Crystal & Symmetry & Case & Method & Remark & Result \\
\hline
Zr2CN & R-3m, No. 166 & - & DFT-PBEsol & - & DOS within ~0.4 eV of E_F 0.256 states/eV per atom \\
SnSi3CGe3 & Pmm2, No. 25 & neutral antisite Sn on the Si sublattice (next to 2 C), supercell of 32 atoms & LAK & - & DOS within ~0.4 eV of E_F 0.122 states/eV per atom \\
WNiSi (tungsten nickel silicide) & Amm2, No. 38 & - & vdW-DF-cx & - & DOS within ~0.4 eV of E_F 0.592 states/eV per atom \\
TaNbN (tantalum niobium nitride) & P31m, No. 157 & B substituting for N (site 2 of 2), on 1 of 9 sublattice sites & DFT (r2SCAN) & - & DOS within ~0.4 eV of E_F 0.339 states/eV per atom \\
AlNi & C2/m & - & DFT-PBEsol & - & DOS within ~0.4 eV of E_F 0.444 states/eV per atom \\
Si4Ge3C & P-43m, No. 215 & - & rSCAN & - & DOS within ~0.4 eV of E_F 0.055 states/eV per atom; ΔH_mix relative to SiGe (F-43m) and SiC (F-43m) 287.8 meV per atom \\
Sn5C4Ge & Cm, No. 8 & neutral C vacancy defect (site 4 of 4), supercell of 30 atoms & rVV10 & - & DOS within ~0.4 eV of E_F 0.236 states/eV per atom \\
WRuSi (tungsten ruthenium silicide) & P31m, No. 157 & neutral Si vacancy defect (9-fold site), supercell of 27 atoms & rev-vdW-DF2 & doubtful: the average over energy may be far from the value at the Fermi level itself, and can even change the other way & DOS within ~0.4 eV of E_F 0.851 states/eV per atom \\
In2V2O3S3 & C2, No. 5 & Cl substituting for S (4-fold site), Cl doping level: 16.7% & DFT-PBE & - & DOS within ~0.4 eV of E_F 0.416 states/eV per atom; electron spin polarization in an energy window around E_F 69.31 %; net spin magnetic moment per cell 8.326 μB; maximum local spin moment 1.485 μB \\
BaAl2P2 & P63/mmc & - & DFT-PBE & - & DOS within ~0.4 eV of E_F 0.103 states/eV per atom \\
Ir3Pd intermetallic & Pm-3m, No. 221 & - & DFT-PBE & - & DOS within ~0.4 eV of E_F 1.488 states/eV per atom; shear modulus (VRH average) 140.5 GPa; Hill Young's modulus E_H 364.4 GPa; highest Γ-point phonon frequency of the simulation cell 204.8 1/cm; alloy formation energy referenced to the Fm-3m phases of palladium and iridium 178.3 meV per atom; isotropic Poisson ratio (VRH) 0.297 \\
HfZrCN & R3m, No. 160 & B substituting for C, on 1 of 7 sublattice sites & DFT (r2SCAN) & - & DOS within ~0.4 eV of E_F 0.225 states/eV per atom \\
SnSi2Ge3 & P3m1 & neutral Si-on-Ge antisite (next to 4 Si), 24-atom cell & DFT-PBEsol & - & DOS within ~0.4 eV of E_F 0.101 states/eV per atom \\
SrAlSi (strontium aluminum silicide) & P-6m2, No. 187 & In substituting for Al, on 1 of 8 sublattice sites & LAK & - & DOS within ~0.4 eV of E_F 0.348 states/eV per atom \\
rutile-type IrO2 & - & Hf substituting for Ir, on 1 of 8 sublattice sites & DFT-PBEsol & - & DOS within ~0.4 eV of E_F 0.445 states/eV per atom \\
Ti2Pt3Se10 (titanium platinum selenide) & P-3m1, No. 164 & Al substituting for Pt (site 1 of 2), Al doping level: 11.1% & PBE+D3(BJ) & - & DOS within ~0.4 eV of E_F 0.310 states/eV per atom \\
HfZrN2 & P-3m1 & neutral Hf vacancy, 32-atom cell & DFT (r2SCAN) & - & DOS within ~0.4 eV of E_F 0.256 states/eV per atom \\
Ir3Al4 intermetallic & C2/m, No. 12 & - & DFT (LDA) & - & DOS within ~0.4 eV of E_F 0.481 states/eV per atom \\
delta-MoN & P6_3mc, No. 186 & - & TPSS & - & DOS within ~0.4 eV of E_F 0.413 states/eV per atom \\
Ni4AuCuSn2 & R-3m & Co substituting for Ni (next to 3 Au, 1 Cu, 6 Ni and 4 Sn), 25% Co & DFT-PBEsol & - & DOS within ~0.4 eV of E_F 0.729 states/eV per atom \\
Pt2GeSi & Pm & Sb substituting for Ge (site 4 of 4), 1 in 8 & DFT-PBEsol & - & DOS within ~0.4 eV of E_F 0.295 states/eV per atom \\
bcc Au & - & - & AM05 & - & DOS within ~0.4 eV of E_F 0.269 states/eV per atom \\
TiTaSi4 & F222 & neutral Ta vacancy, 36-atom cell & DFT-PBEsol & - & DOS within ~0.4 eV of E_F 0.333 states/eV per atom \\
WReO6 (tungsten rhenium oxide) & P4/mmm, No. 123 & Nb substituting for W, on 1 of 4 sublattice sites & DFT-PBE & - & DOS within ~0.4 eV of E_F 0.144 states/eV per atom \\